V2O5 [Cmcm] by r2SCAN+rVV10 -> convex hull distance ΔE_hull 58 meV atom⁻¹, cohesive energy Ec 5.89 eV/atom, crystal density 3.09 g/cm³ [measured: V2O5 (Pmmn): cohesive energy = 5.68 eV per atom (atomization enthalpy at 298 K, from measured heats, thermochemical cycle), density = 3.34 g/cm³]
Al₂Au₂CuSc₂Zn [P4̄m2] by DFT (r2SCAN) -> shortest Au–Al bond length 2.75 angstrom, shortest Cu–Al bond length 2.75 angstrom, shortest Sc–Au bond length 2.77 angstrom, shortest Sc–Cu bond length 2.77 angstrom, shortest Sc–Zn bond length 2.78 angstrom
AsFeK [P4/nmm] by hybrid DFT (HSE06) -> calculated lowest direct bandgap 1.41 eV
C18H20Ag2N8 [P-1] by r2SCAN+rVV10 shifted to the HSE06 gap -> static index of refraction (electronic only) 1.78, high-frequency dielectric constant ε∞ 3.16, index of refraction at 589 nm 1.82, long-wavelength birefringence 0.269, birefringence at 589 nm 0.291, V-number 25
CuSbSn [F4̄3m] by DFT (r2SCAN) (remark: metallic, and in good metals electrons carry most of the heat) -> K/G 4.86, speed of sound (longitudinal) 3.51 km/s, transverse elastic wave velocity vt 1.41 km/s, Debye velocity 1.60 km/s, TD 167 K, theoretical minimum κL 0.43 W/(m·K)
Co₂RhTi₅Zr₂ [P4/mbm] by DFT (r2SCAN) -> L* 80, a* (CIELAB colour) 0.00, b* 2, CIELAB chroma 2
AlHf₄Si [I422] by DFT (r2SCAN) -> avg. Bader charge (Hf) 0.75 e, avg. Bader charge (Al) -0.72 e, avg. Bader charge (Si) -2.30 e
BeCd₃O₄ [Pmn2₁] by DFT (r2SCAN) -> electron effective mass 0.21 m_0
SrZnIn4 [Cmcm] by DFT (r2SCAN) -> elastic tensor component C11 62.2 GPa, elastic tensor component C12 32.4 GPa, elastic tensor component C13 39.7 GPa, elastic tensor component C22 68.8 GPa, elastic tensor component C23 24.6 GPa, elastic tensor component C33 69.0 GPa
C₂₈H₃₂B₂N₈O₂S₄U [P1̄] by r2SCAN+rVV10 -> average Bader volume per S atom 29.1 Å^3
Sr2CuReO6 [C2/m] by r2SCAN shifted to the HSE06 gap -> refractive index n for 589 nm light polarised nearly normal to the b–c plane 1.62, refractive index along the b axis at 589 nm 2.15, refractive index (589 nm, 3° from c) 2.19
Cl₆InKPb [P3̄1c] by r2SCAN+rVV10 -> conduction-band effective mass parallel to the ab plane 3.2 m_0, electron effective mass me* along the c direction 2.9 m_0